Calculated properties

Crystal, Symmetry, Theory, Remark, Highest Γ-point phonon frequency [cm-1]
monoclinic TaWReS6, Cm, SevenNet-0+D3(BJ) (machine-learned potential), without LO-TO splitting, 416
tetragonal Ba3In2O4S2, I4/mmm, SevenNet-0 (machine-learned potential), without LO-TO splitting, 412